DFT results

1. InGaZnO<sub>4</sub> (amorphous, quench rate = 270 K/ps), O atom (bonded to 2 In and 1 Ga; 3.80 Å from the defect) at interstitial H (charge -1; as a hydroxyl; nearest metals Ga at 2.4 Å, In at 2.6 Å, In at 2.6 Å, Zn at 3.0 Å and Ga at 3.2 Å): DFT (r2SCAN) (remark: such values missed their lab check; a learned potential made the glass; it may ionize in a larger cell; metals trap two of the electrons, and in HSE06 such forms are almost never as stable as charge +1; includes a lasting rearrangement of the glass) quadrupole coupling C_Q of ¹⁷O 4.51 MHz, field-gradient asymmetry η 0.57